First-principles data

ωB97X-D3(BJ) predicts that the transition state of the gas-phase ligand exchange Sc(Me-amd)Cp2 + SiH3N(CH3)2 → Sc(N(CH3)2)Cp2 + SiH3N(C(CH3)(NCH3))(CH3) (singlet path, step 1 of 2; Me-amd: N,N'-dimethylacetamidinate) has a Sc-N distance (bond that the reaction breaks) of 2.19 Å, a Sc-N Mayer bond order (bond that the reaction breaks) of 0.90, a Si-N distance (bond that the reaction breaks) of 1.80 Å, a Si-N Mayer bond order (bond that the reaction breaks) of 0.85, a Sc-N distance (bond that the reaction forms) of 2.51 Å and a Sc-N Mayer bond order (bond that the reaction forms) of 0.25. ωB97X-D3(BJ) gives the reactant complex of the gas-phase protolysis Sc(Me-amd)3 + N2H4 → Sc(Me-amd)2(NH2NH) + HMe-amd (singlet; HMe-amd: N,N'-dimethylacetamidine, Me-amd: N,N'-dimethylacetamidinate) a Sc-N distance (bond that the reaction breaks) of 2.23 Å, a Sc-N Mayer bond order (bond that the reaction breaks) of 0.89, a H-N distance (bond that the reaction breaks) of 1.02 Å, a H-N Mayer bond order (bond that the reaction breaks) of 0.98, a Sc-N distance (bond that the reaction forms) of 2.35 Å and a Sc-N Mayer bond order (bond that the reaction forms) of 0.48.